Sc5SbTe5 (space group C2/m) by r²SCAN => ρ 5.42 g cm⁻³, formation energy with respect to competing phases 28 meV per atom, E_coh per atom 4.45 eV atom⁻¹, density of states at the Fermi energy 0.42 per eV per atom
silver fluoride (Ag2F5) (space group P-1) by r²SCAN => formation energy -1.3 eV atom⁻¹